Computed values

compound & symmetry & case & method & remark & formation energy per atom [eV per atom] & measured \\
\hline
tetragonal Hf$_{2}$NbN$_{3}$ & I4/mmm, No. 139 & - & DFT-PBE & - & -1.4 & - \\
rhombohedral ordered CdSe$_{0.2}$Te$_{0.8}$ & R3m, No. 160 & - & DFT-PBEsol & - & -0.4 & - \\
trigonal ordered MgS$_{0.25}$Se$_{0.25}$Te$_{0.5}$ & P3m1, No. 156 & - & MACE-MPA-0 (machine-learned potential) & - & -1.1 & - \\
GaS & I4/mcm & - & DFT-PBE & - & -0.5 & GaS (hexagonal, P63/mmc): formation enthalpy -209.2 kJ/mol (298 K) \\
monoclinic Al$_{2}$B$_{2}$N$_{3}$As & Cm, No. 8 & - & DFT-PBEsol & - & -0.5 & - \\
tetragonal LaYAl$_{2}$O$_{6}$ & P4/mmm, No. 123 & - & DFT-PBEsol & doubtful: it includes the strain energy of another functional's geometry & -3.4 & - \\
orthorhombic WNbIr$_{2}$O$_{8}$ & Pmmm, No. 47 & - & DFT-PBE & - & -1.5 & - \\
SnCdO2 & Cm & - & DFT (LDA) & - & -1.1 & - \\
monoclinic FeCoPtNi & P2/m, No. 10 & - & DFT-PBE & - & -0.1 & - \\
LuMnNi4In2 & R-3m & - & PET-OMat-S (machine-learned potential) & - & -0.2 & - \\
trigonal NbMoSSe$_{3}$ & P3m1, No. 156 & - & r2SCAN+rVV10 & doubtful: it includes the strain energy of another functional's geometry & -0.9 & - \\
Cs2SrV4O12 & P4/mmm & - & DFT-r2SCAN & - & -2.7 & - \\
monoclinic ordered Sc$_{0.8}$Al$_{0.2}$N & C2/m, No. 12 & - & PET-MAD-S 1.6+D3(BJ) (machine-learned potential) & - & -2.1 & - \\
Ga3Ni2 & P-3m1 & - & MACE-MPA-0 (machine-learned potential) & - & -0.4 & - \\
orthorhombic Ag$_{2}$Nb$_{3}$S$_{6}$Te & Amm2, No. 38 & - & DFT (LDA) & - & -1.1 & - \\
BeSiCS & - & 2D sheet & PET-MAD-S 1.6 (machine-learned potential) & - & 0.1 & - \\